Computed values

| Compound | Space group | Case | Functional | Remark | VBM depth below vacuum [eV] |
|---|---|---|---|---|---|
| TeSe2 | C2 | nanosheet, 5L | SCAN+rVV10 | - | 5.2 |
| CaMgS2(001) | Cmcm | slab thickness = 8.2 Å | SG4 | - | 5.0 |
| CsNiI3 | P63/mmc | (10-10) surface, 6.8 Å film | DFT-r2SCAN | not the ground state | 5.0 |
| CaBi2S4 | R-3m | nanosheet, 1 layer thick | DFT-r2SCAN | - | 6.7 |
| VBiO3 | Pnma | (100) surface, 11.2 Å film | HSE12 | doubtful: this k-mesh is coarse for a metal | 5.4 |
| Cs2AuH5(100) | I4mm | slab thickness = 15.5 Å | DFT-r2SCAN | - | 3.2 |
| ScSeS(001) | C2/m | slab thickness = 15.1 Å | DFT (LDA) | - | 5.1 |
| ordered Mg0.5Cd0.5Te(010) | Cm | slab thickness = 11.4 Å | DFT-r2SCAN | - | 5.8 |